Crystal, Symmetry, Method, Result
AuPdMn, Cm, r²SCAN, "normalized volume derivative of the magnetic moment, (V/M)(dM/dV) 0.36; bulk modulus 141 GPa"
Mn2Pd4SnSb, R-3m, r²SCAN, saturation magnetisation μ_0M_s 0.78 T; spin polarization P at the Fermi energy 0.0 %